Simulation summary

1. TiNbGa6 intermetallic [P4/mmm, #123]: WC+SOC density of states within about 0.2 eV of the Fermi level 0.234 states/eV per atom
2. Mo2Si (molybdenum silicide) [I4/mcm, #140]: WC density of states within about 0.2 eV of the Fermi level 0.776 states/eV per atom
3. Hf2Zr4B3C [C2, #5]: HSE density of states within about 0.2 eV of the Fermi level 0.368 states/eV per atom
4. TaTiSi2C4 [P3m1, #156]: MS-PBEl density of states within about 0.2 eV of the Fermi level 0.280 states/eV per atom
5. MgScTiCSn [Pmmm, #47]: r2SCAN+rVV10 density of states within about 0.2 eV of the Fermi level 0.545 states/eV per atom
6. InP3Sb4 [Cm, #8], in the unit cell of InB3Sb4: GGA-PBEsol density of states within about 0.2 eV of the Fermi level 0.471 states/eV per atom
7. TaAu2Cu intermetallic [P4/mmm, #123]: r²SCAN density of states within about 0.2 eV of the Fermi level 0.474 states/eV per atom, mean Fermi velocity 7.084 10⁵ m/s
8. TaZn3 intermetallic [P-6m2, #187], in the unit cell of TaAu3: GGA-PBEsol density of states within about 0.2 eV of the Fermi level 0.547 states/eV per atom, mean Fermi velocity 5.091 10⁵ m/s, Drude plasma energy (mean over directions) 5.157 eV, Drude plasma energy (in the basal plane) 5.753 eV, Drude plasma energy (along c) 3.687 eV, resistivity times mean free path, ρλ (mean over directions) 11.51 10⁻¹⁶ Ω m²
9. La4Mg3Ga [R-3m], at 1 GPa: GGA-PBEsol density of states within about 0.2 eV of the Fermi level 0.967 states/eV per atom
10. LaRuP [P63/mmc]: HSE (remark: doubtful: the average over energy may be far from the value at the Fermi level itself, and can even change the other way) density of states within about 0.2 eV of the Fermi level 0.704 states/eV per atom
11. ZrTaNb [I4mm]: r²SCAN density of states within about 0.2 eV of the Fermi level 1.261 states/eV per atom, mean Fermi velocity 3.710 10⁵ m/s, Drude plasma energy (mean over directions) 5.424 eV, Drude plasma energy (in the basal plane) 5.897 eV, Drude plasma energy (along c) 4.324 eV, resistivity times mean free path, ρλ (mean over directions) 7.460 10⁻¹⁶ Ω m²
12. LaPdMnGe2 (lanthanum palladium manganese germanide) [I-4m2, #119]: DFT-LDA density of states within about 0.2 eV of the Fermi level 0.755 states/eV per atom, spin polarisation near the Fermi level -6.09 %, largest spin moment on one atom 2.907 μB
13. Ge4Si3C [Pm, #6], -1.2% isotropic strain within the (100) plane: DFT-LDA density of states within about 0.2 eV of the Fermi level 0.126 states/eV per atom
14. Hf3Si2 [P4/mbm]: AM05 density of states within about 0.2 eV of the Fermi level 0.706 states/eV per atom
15. SrLa2AlC [P4/mmm], on the lattice of SrLa2AlO: GGA-PBEsol density of states within about 0.2 eV of the Fermi level 0.954 states/eV per atom, Drude plasma energy (mean over directions) 3.609 eV, Drude plasma energy (in the basal plane) 3.672 eV, Drude plasma energy (along c) 3.477 eV, resistivity times mean free path, ρλ (mean over directions) 15.53 10⁻¹⁶ Ω m², resistivity times mean free path, ρλ (in the basal plane) 15.08 10⁻¹⁶ Ω m²
16. AlB2-type zirconium diboride [P6/mmm, #191], ε = -2.4% along [1-100], all other strain components zero: GGA-PBEsol density of states within about 0.2 eV of the Fermi level 0.096 states/eV per atom, energy relative to the unstrained cell 11.24 meV/atom, uniaxial stress, positive in tension -15.25 GPa
17. Fe3As2 [P-3m1], on the lattice of Ru3As2: GGA-PBEsol (remark: doubtful) density of states within about 0.2 eV of the Fermi level 1.035 states/eV per atom, spin polarisation near the Fermi level -18.63 %, largest spin moment on one atom 2.376 μB
18. Sr2PtAl intermetallic [Amm2, #38]: GGA-PBEsol density of states within about 0.2 eV of the Fermi level 0.630 states/eV per atom, mean Fermi velocity 4.171 10⁵ m/s, shear modulus (Hill average) 15.27 GPa, Young's modulus (Hill average) 40.35 GPa, Drude plasma energy (mean over directions) 3.491 eV, resistivity times mean free path, ρλ (mean over directions) 21.71 10⁻¹⁶ Ω m²
19. Si3Ge2Sn [P3m1, #156]: PBEsol+SOC density of states within about 0.2 eV of the Fermi level 0.090 states/eV per atom
20. HfPd2P2 [P-3m1]: M11-L density of states within about 0.2 eV of the Fermi level 0.644 states/eV per atom
21. ScZrSnN [P-6m2]: rSCAN density of states within about 0.2 eV of the Fermi level 0.345 states/eV per atom
22. La2NiP2 (lanthanum nickel phosphide) [I4/mmm, #139]: PBEsol+SOC density of states within about 0.2 eV of the Fermi level 0.294 states/eV per atom
23. Fe7Ga intermetallic [I4/mmm, #139], +3% isotropic strain within the (110) plane: HSE density of states within about 0.2 eV of the Fermi level 0.406 states/eV per atom, spin polarisation near the Fermi level -40.42 %, largest spin moment on one atom 3.131 μB, energy relative to the unstrained cell -2.073 meV/atom, mean in-plane stress, positive in tension 1.042 GPa
24. Rh3CuAl4 [P4/mmm]: r²SCAN density of states within about 0.2 eV of the Fermi level 0.214 states/eV per atom
25. Mo4CuAl3 intermetallic [P3m1, #156]: r²SCAN density of states within about 0.2 eV of the Fermi level 0.716 states/eV per atom
26. Mo2Ag2Cu intermetallic [I4mm, #107], ε = +2.4% along [001], all other strain components zero: mBEEF density of states within about 0.2 eV of the Fermi level 0.697 states/eV per atom
27. Y2Ni2Ga intermetallic [Immm, #71]: GGA-PBEsol density of states within about 0.2 eV of the Fermi level 0.708 states/eV per atom
28. Hf2GaN (hafnium gallium nitride) [R-3m, #166]: rev-vdW-DF2 density of states within about 0.2 eV of the Fermi level 0.362 states/eV per atom, mean Fermi velocity 5.122 10⁵ m/s
29. VMo3 intermetallic [Immm, #71]: LAK density of states within about 0.2 eV of the Fermi level 0.473 states/eV per atom, mean Fermi velocity 6.673 10⁵ m/s
30. Nb2W5 intermetallic [R-3m, #166]: HSE density of states within about 0.2 eV of the Fermi level 0.350 states/eV per atom
31. Mg2Pd3Ga intermetallic [P-3m1, #164], in the unit cell of Mg2Pd3Sn: r2SCAN+SOC density of states within about 0.2 eV of the Fermi level 0.392 states/eV per atom
32. full-Heusler LuPd2Sn: r²SCAN density of states within about 0.2 eV of the Fermi level 0.409 states/eV per atom, mean Fermi velocity 6.132 10⁵ m/s, Drude plasma energy (mean over directions) 4.903 eV, resistivity times mean free path, ρλ (mean over directions) 13.74 10⁻¹⁶ Ω m²